Calculations on the Ru_W defect in trigonal W₂C (space group P3̄1m, #162) (Δμi ≤ 0 and vacancy E_f ≥ 0 as the only bounds on the rich limits, no limits from other compounds) with PBEsol on r²SCAN geometries (remark: not checked against measurements) yield a solution energy (W-rich, Ru from bulk Ru) of 0.66 eV and a solution energy (C-rich, Ru from bulk Ru) of 0.55 eV. Calculations on Pt in place of one Co atom in the top plane of the ferromagnetic Co(0001) surface with rev-vdW-DF2 yield a height of Pt above the clean surface's top atoms of 0.19 Å, a displacement of Pt from the lattice site of 0.19 Å, a distance from Pt to the nearest Co of 2.52 Å, a Bader charge of Pt of -0.68 e, a change in the slab's magnetic moment of -1.1 μB and a largest displacement of a host atom of 0.05 Å. Calculations on a surface O atom (bonded to H and Ti, and to Ti of the adsorbate; donating an H bond to O; 0.1 Å below the adsorbate-free surface's top heavy atom) beside the adsorbed product of the step O-H* + Ti(OiPr)4 → O-Ti(OiPr)3* + iPrOH on hydroxylated (001) face of anatase-phase TiO₂ bearing 4.7 terminal OH groups per square nanometer (at a coverage of 0.78/nm²) with r²SCAN+rVV10 (remark: the real surface's full reconstruction is left out; the product may have lower forms) yield a bond length O-H of 0.98 Å, a bond length O-Ti of 1.86 Å, a bond length O-Ti (to the adsorbate) of 2.19 Å and a hydrogen-bond length from H to its acceptor (donated to O) of 2.00 Å. Calculations on an ordered monolayer of the carboxylic acid C13H10O2 (R-COOH → RCOO* + ½ H2, R = biphenyl-4-yl) on clean TiN(100) (areal density 4.48 nm⁻², 2-molecule supercell) with rev-vdW-DF2 (remark: this kind of calculation missed its lab check; such changes were mostly too negative) yield a change in work function on coating of -0.21 eV. Calculations on the gas-phase reaction HfF(OH)3 → HfF(OH)2 + OH with a collision-limit estimate on ωB97M(2)//PBE0-D3(BJ) (remark: not checked against measurements) yield a log10 of an upper bound on the high-pressure rate constant in s⁻¹ (200 °C) of -42.2, a log10 of an upper bound on the high-pressure rate constant in s⁻¹ (300 °C) of -31.9 and a log10 of an upper bound on the high-pressure rate constant in s⁻¹ (400 °C) of -24.7. With r²SCAN-D4/SMD//B3LYP-D4, we obtain for the aqueous reaction SiF(CH3)2(OSiH3) + H2O → SiF(OH)(CH3)2 + SiH3(OH) (undissociated molecules at 1 mol/L in pure water, no explicit solvent) (remark: checked against only a few measurements) a Gibbs energy of reaction at 25 °C of 4.7 kJ/mol. Calculations on the acid dissociation [WO(C₆H₄O₂)(OH)₂(H₂O)] ⇌ [WO₂(C₆H₄O₂)(OH)(H₂O)]⁻ + H⁺ in water (ligand, in any protonation state: catecholate) with ωB97M-V/SMD//B3LYP-D4 with no outer waters and a literature proton hydration energy (remark: this method missed its lab check; the method's mean absolute error on like measurements is 4.1 log units) yield a pKa at 25 °C of -1.3 and a standard Gibbs energy of reaction at 25 °C of -7.4 kJ/mol. With DD-r²SCAN, we obtain for Ga on Si's site in α-quartz SiO2 (space group P3221) (net spin 1 μB at charge 0 and 0 μB at charge -1) a transition level above valence band (0/-1) of 3.17 eV and a transition level below conduction band (0/-1) of 7.41 eV.